GGA-PBEsol predicts that β-tin germanium has a density of states within about 0.2 eV of the Fermi energy of 0.389 states/eV per atom and a Fermi velocity averaged over the Fermi surface of 13.62 10⁵ m/s.
GGA-PBE predicts that trigonal V2ScYO6 [P-3m1] (spin-polarized, FM) has a density of states within about 0.2 eV of the Fermi energy of 0.319 states/eV per atom, a spin polarization near the Fermi level of 50.48 % and a highest spin magnetic moment among all atomic sites of 1.484 μB.
vdW-DF-cx predicts that orthorhombic Si2CGe [Pmn21] (under +1.2% shear between [001] and [010]) has a density of states within about 0.2 eV of the Fermi energy of 0.126 states/eV per atom.
GGA-PBE predicts that tetragonal FeTa2Hf [P4/mmm] has a density of states within about 0.2 eV of the Fermi energy of 0.821 states/eV per atom, a Fermi velocity averaged over the Fermi surface of 3.885 10⁵ m/s, a spin polarization near the Fermi level of 0.29 % and a highest spin magnetic moment among all atomic sites of 0.849 μB.
GGA-PBE predicts that orthorhombic Ni2GeSi [Pmn21] (+2.4% axial strain along [001] at fixed cross-section) has a density of states within about 0.2 eV of the Fermi energy of 0.309 states/eV per atom, a total energy per atom referenced to zero strain of 4.843 meV per atom and a uniaxial stress σ (positive in tension) of 4.790 GPa.
r²SCAN predicts that orthorhombic NbNH [Pmn21] has a density of states within about 0.2 eV of the Fermi energy of 0.716 states/eV per atom.
GGA-PBEsol predicts that a 2D form of VOBr (vanadium(III) oxide bromide) has a density of states within about 0.2 eV of the Fermi energy of 0.783 states/eV per atom, a spin polarization near the Fermi level of 99.54 %, an in-plane ⟨Y2D⟩ of 93.74 N/m and a highest spin magnetic moment among all atomic sites of 1.469 μB.
GGA-PBE gives tetragonal ZnNiMn2 [P4/mmm] a density of states within about 0.2 eV of the Fermi energy of 0.716 states/eV per atom, a Fermi velocity averaged over the Fermi surface of 3.311 10⁵ m/s, a spin polarization near the Fermi level of -45.07 % and a highest spin magnetic moment among all atomic sites of 3.389 μB.
GGA-PBEsol predicts that C54 titanium disilicide (uniaxially strained by -1.5% along [100]) has a density of states within about 0.2 eV of the Fermi energy of 0.382 states/eV per atom.
rev-vdW-DF2 predicts that cubic MgPd2Li [Fm-3m] has a density of states within about 0.2 eV of the Fermi energy of 0.187 states/eV per atom and a Fermi velocity averaged over the Fermi surface of 10.75 10⁵ m/s.
LDA gives orthorhombic Al4TeSeP2 [Fmm2] (external pressure of 3 GPa) a density of states within about 0.2 eV of the Fermi energy of 0.310 states/eV per atom.
r²SCAN predicts that monoclinic In2Ni3Sb2 [Cm] ((010)-plane biaxial strain: +1.5%) has a density of states within about 0.2 eV of the Fermi energy of 0.431 states/eV per atom.